Calculated properties

MnAl2Pd9 (P-3m1) by GGA-PBEsol -> K0 187 GPa
PbCdSe2 (R3m) by rVV10 -> K0 36 GPa
Li3Co4Ni2Ge3 (Imm2) by GGA-PBEsol -> K0 167 GPa
In4Al3As2P5 (R3m) by PET-OMat-S (machine-learned potential) -> K0 63 GPa
FeCuB2 (Imm2) by r²SCAN -> K0 211 GPa
L12 Pd3Sn (Pm-3m) by r²SCAN -> K0 168 GPa
Ba2PdH4 (I4/mmm) by vdW-DF-cx -> K0 34 GPa
Ru4NiPt3P4 (P-43m) by HSE -> K0 264 GPa